DFT results

| compound | system | functional | remark | result |
|---|---|---|---|---|
| low-density amorphous InGaZnO4 (4.75 g/cm³) | Zn atom (bonded to 4 O; 3.54 Å from the defect) at an O vacancy (charge 0; the missing O was bonded to 1 In, 1 Ga and 1 Zn; nearest metals In at 1.5 Å, Zn at 1.7 Å, Ga at 2.7 Å, Zn at 2.9 Å and Zn at 3.5 Å) | r²SCAN | such values missed their lab check; a learned potential made the glass; includes a lasting rearrangement of the glass | ⁶⁷Zn C_Q -26.0 MHz; quadrupolar asymmetry 0.32 |
| amorphous In-Ga-Zn oxide (In:Ga:Zn = 1:3:6) | Zn atom (bonded to 4 O at 1.92 to 1.99 Å), defect-free, quenched sample 1 | LAK on r2SCAN geometries | such values missed their lab check; a learned potential made the glass | ⁶⁷Zn C_Q 25.5 MHz |